DFT results

The reaction NH3 → NH2* + H* (dissociative adsorption) on bare wurtzite ZnO(10-10) (slab area 1.34 nm² per cell) was studied in r2SCAN+rVV10, where its Δμ (outward, per cell), adsorbed products minus pre-step surface equals 0.02 e Å. The reaction N2H4(g) → NH2* + NH2* (dissociative adsorption; NH2 goes to the Al atom and NH2 to the N atom) at two top atoms that face each other across a trough (bare Al and bare N) on clean AlN(101̄0) surface (slab area 1.23 nm² per cell) was studied in r2SCAN+rVV10, where its μz(TS) − μz(initial surface) per cell with z pointing out of the surface equals 0.51 e Å and its Δμ (outward, per cell), adsorbed products minus pre-step surface equals 0.49 e Å.